Computed values

Compound, Space group, System, Theory, Remark, Result
NaLiSeO4, "I-4, tetragonal", "(100) surface, 10.5-Å-thick slab", PBEsol, -, E_vac − E_VBM 7.47 eV
rock-salt TmAs, -, "(110) surface, 6.1-Å-thick slab", r²SCAN, doubtful, D(E) averaged from about 0.2 eV below to about 0.2 eV above E_F 1.460 states/eV per atom
Ti5RhSb2, "I4/mcm, tetragonal", "(101) surface, 11.5-Å-thick slab", r2SCAN+SOC, doubtful: it includes the strain energy of another functional's geometry, γ_surf 1.61 J/m2
Pt4Se3S, P-1, -, PBEsol, -, formation enthalpy -0.32 eV atom⁻¹
Hf3MoC2Si2, P3m1, "neutral C vacancy (next to 6 Hf), 32-atom cell", r²SCAN, -, mean radial displacement of the defect's first coordination shell (positive outward) 0.048 Å; maximum host-atom displacement 0.051 Å
Ta3Au2, I4/mmm, "neutral Au vacancy, 25-atom cell", PBEsol, -, D(E) averaged from about 0.4 eV below to about 0.4 eV above E_F 0.612 states/eV per atom
LaScGa2, Fm-3m, "neutral Sc-on-La antisite, 32-atom cell, from the pure elements", r²SCAN, -, E_form 0.18 eV
CaIr2Ge2, I4/mmm, "neutral Ar interstitial, 25-atom cell", r2SCAN+SOC, -, D(E) averaged from about 0.4 eV below to about 0.4 eV above E_F 0.276 states/eV per atom
Ba4Sc3O10, I4/mmm, "La substituting for Ba (12-fold site), 1 in 8", r2SCAN+D3(BJ)+SOC, -, D(E) averaged from about 0.4 eV below to about 0.4 eV above E_F 0.899 states/eV per atom
InGa5P6, "P-4m2, tetragonal", "V(Ga)⁰ defect (site 1 of 3), cell size N_atoms = 24", r²SCAN, -, calculated widest DOS gap near the Fermi level E_F 1.579 eV; calculated energy of the lowest unoccupied state relative to the highest occupied state 0.000 eV
VNi6In, "P4/mmm, tetragonal", "N(i)⁰ defect, cell size N_atoms = 32", PBEsol, -, D(E) averaged from about 0.4 eV below to about 0.4 eV above E_F 0.721 states/eV per atom
Mg4Pt2Ga3, "C2/m, monoclinic", "(110) surface, 8.1-Å-thick slab", EV93, -, work function Φ 3.34 eV
Ti3InAl2, P4/mmm, "(101) surface, 8.4 Å film", vdW-DF3-opt1, doubtful: it includes the strain energy of another functional's geometry, γ_surf 1.90 J/m2
BaAu2GaSi, "P4/nmm, tetragonal", "(100) surface, 6.8-Å-thick slab", HSE06, -, work function Φ 3.43 eV
CoPtGeSi, Pmc21, "Ga substituting for Co, 1 in 8", r²SCAN, -, D(E) averaged from about 0.4 eV below to about 0.4 eV above E_F 0.276 states/eV per atom
SnF3, "Fm-3m, cubic", "(001) surface, 8.7-Å-thick slab", LDA, doubtful: it includes the strain energy of another functional's geometry, γ_surf 0.16 J/m2